Calculated properties

compound & symmetry & system & functional & remark & result \\
\hline
S_i (within the layer) in free-standing monolayer WSSe (Janus 2H) & - & - & r2SCAN+rVV10 + SOC & the same atoms are lower as another defect; such values missed their lab check & transition level above valence band (0/-1) 1.90 eV; transition level below conduction band (0/-1) -0.32 eV; transition level relative to the vacuum level (0/-1) -3.52 eV; transition level above valence band (-1/-2) 2.11 eV; transition level below conduction band (-1/-2) -0.53 eV; transition level relative to the vacuum level (-1/-2) -3.32 eV \\
monoclinic Ga1 In1 O4 Zn1 & No. 10 & Sn-vacancy pair (SnIn–VGa), Ga and Zn ordered in rows, charge -1, spin 1/2, on the In site with 6 O at a mean 2.19 Å, about C1 symmetry, nucleus: Zn with 4 O at 1.95 to 2.01 Å, 1.98 Å from the atom with the most spin & DD-PBE0 on HSE06 geometries & the sign means little, as η is near 1 & quadrupole coupling eQVzz/h of ⁶⁷Zn -11.3 MHz \\
polar orthorhombic (Pca21) ZrO2 with Nb on 12.5% of the cation sites and N on 6.25% of the anion sites & - & stress-free, one quasi-random Zr28Nb4O60N4 cell & r2SCAN & not checked against measurements & lattice constant a 5.277 Å; lattice constant b 5.049 Å; lattice constant c 5.088 Å \\
interstitial F in a non-crystalline In-Ga-Zn mixed oxide (In:Ga:Zn = 2:1:1 by moles of metal) & - & at a site where it rests at charge -1 as a fluoride ion, with F bonded to In at 2.15 Å, Zn at 2.23 Å, In at 2.24 Å, Fermi level at the conduction band minimum, against ½F2 & HSE06 & a learned potential made the glass; not checked against measurements; one site in one model & formation energy (charge -1) -2.98 eV \\
m-ZrO$_2$ & - & H interstitial defect (H$_\text{i}$), charge +1 & r2SCAN & - & Bader charge of Zr (mean over 2 atoms 3.0 Å from the defect's centre) 2.66 e; Bader charge of O (one atom 3.2 Å from the defect's centre) -1.30 e; Bader charge of O (one atom 3.8 Å from the defect's centre) -1.35 e; Bader charge of O (one atom 4.2 Å from the defect's centre) -1.35 e; Bader charge of O (one atom 4.6 Å from the defect's centre) -1.35 e \\
CHCC adsorbed on Al-terminated Al3Ta(110) & - & - & r2SCAN+rVV10//rev-vdW-DF2 & the same calculation in rev-vdW-DF2 missed its lab check & formation energy (against CH4(g) and H2(g)) 4.53 eV \\
the gas-phase dissociative electron attachment e⁻ + As(tBu)Cl2 → AsCl2⁻ + tBu & - & - & B2GP-PLYP-D3(BJ)//ωB97X-D3(BJ) & not checked against measurements; a ground state's spin is unsure & thermochemical threshold energy at 0 K 0.79 eV \\
ferroelectric orthorhombic HfO$_2$ & - & Au interstitial defect (Au$_\text{i}$) & G0W0@r2SCAN + r2SCAN relaxation energies & a lower state may be missing; spin-orbit coupling matters here, and is left out; less sure for a partly filled d or f shell; the carriers may be the host's own; an unsure finite-size correction; a charge may not be stable; the host's gap may be too narrow; not converged with the cell's size; not checked against measurements & transition level above valence band (+4/+3) 0.05 eV \\
bare RuAl(110) & - & surface Al atom (bonded to 6 Ru and 3 Al, and to 2 C and Ru of the adsorbate; 0.1 Å below the adsorbate-free surface's top heavy atom) beside intact adsorbed tricarbonyl(2,3-dimethylbutadiene)ruthenium, coverage 1.00 per nm² & r2SCAN ΔSCF on r2SCAN+rVV10 geometries & its lab check passed, but had no case like this; at best metastable, as a reacted form is lower & core-level Al 2p3/2 binding-energy shift (relative to the substrate's own line) 0.76 eV; initial-state part of the Al 2p3/2 shift (relative to the substrate's own line) 0.75 eV; final-state (screening) part of the Al 2p3/2 shift (relative to the substrate's own line) 0.01 eV \\
TiO$_2$ in its anatase form & - & (001) film at -0.5% biaxial strain, space group I41/amd, the ideal anatase cell's axes a ≤ b, single domain at 0 K and fixed strain & PBEsol & the same calculation in r2SCAN+rVV10 missed its lab check & mean static permittivity 47.4; static permittivity normal to the film 29.6; static permittivity along a 56.2; static permittivity along b 56.2; static permittivity along c 29.6 \\
the Σ11 (113)[1-10] symmetric tilt grain boundary in bcc Mo & - & - & r2SCAN & this method missed its lab check & grain boundary energy 2.032 J/m²; excess volume per area 0.28 Å \\
hydrogen transfer from adsorbed SiH$_2$N(C(CH$_3$)(NCH$_3$))(CH$_3$) to the Si-terminated (111) face of CoSi$_2$ (forming SiHN(C(CH$_3$)(NCH$_3$))(CH$_3$)* + H*) & - & - & RPBE//rev-vdW-DF2 & - & activation barrier from the adsorbed reactant 0.45 eV \\